DFT results

[one-shot HSE06 on r2SCAN+rVV10 orbitals and geometries] Pca2_1 Hf0.5Zr0.5O2 (111) slab in vacuum (6 cation layers), polar axis c, Hf and Zr in alternate planes, with 1 × (OH⁻ added on the positive face and H⁺ added on the negative face), doped with 1 La for Hf and 1 interstitial H per 45 Å² cell, dopants in the outermost cation layer at the polarization's negative face (remark: the same calculation in r2SCAN+rVV10 missed its lab check): E_seg(La) relative to mid-slab sites (negative if the segregated site is preferred) = -2.262 eV per La